{"formula": "Janus SnSSe", "xc": "PBE+D3(BJ)", "harmonic mean of the directional hole effective masses [m_e]": 0.707}
{"formula": "MoSeTe", "sg": "No. 164", "case": "2D sheet, 2 layers thick", "xc": "DFT-LDA", "harmonic mean of the directional hole effective masses [m_e]": 0.841}
{"formula": "Mg₂CdZnO₄", "sg": "No. 123", "xc": "r²SCAN", "remark": "doubtful", "harmonic mean of the directional hole effective masses [m_e]": 0.679}
{"formula": "FeSeS", "sg": "No. 31", "xc": "GGA-PBE", "harmonic mean of the directional hole effective masses [m_e]": 0.782}
{"formula": "SnGeS₂", "sg": "No. 26", "case": "2D sheet, 4 layers thick", "xc": "rev-vdW-DF2", "harmonic mean of the directional hole effective masses [m_e]": 0.421}
{"formula": "Bi₃SbTe₆", "sg": "No. 8", "case": "2D sheet, 1L", "xc": "rVV10", "harmonic mean of the directional hole effective masses [m_e]": 0.467}
{"formula": "Al₃Ga₃As₄Sb₂", "sg": "No. 8", "xc": "r2SCAN+D3(BJ)", "harmonic mean of the directional hole effective masses [m_e]": 0.174}
{"formula": "In₂GaAlS₆", "sg": "No. 146", "xc": "r²SCAN", "harmonic mean of the directional hole effective masses [m_e]": 0.672, "ΔH_mix relative to Ga₃AlS₆ (R3) and In₃AlS₆ (R3) [meV atom⁻¹]": 15.55}
{"formula": "Na₄MoWO₈", "sg": "No. 216", "xc": "r²SCAN", "harmonic mean of the directional hole effective masses [m_e]": 4.956}
{"formula": "SnPtS4", "sg": "C2/m", "case": "sheet, 2 layers", "xc": "DFT-LDA", "harmonic mean of the directional hole effective masses [m_e]": 0.455}
{"formula": "SnSiO4", "sg": "Cc", "xc": "GGA-PBE", "remark": "doubtful", "harmonic mean of the directional hole effective masses [m_e]": 5.745}
{"formula": "BiSbSeTe₂", "sg": "No. 12", "case": "2D sheet, 2 layers thick", "xc": "PBE+D3(BJ)", "harmonic mean of the directional hole effective masses [m_e]": 0.284}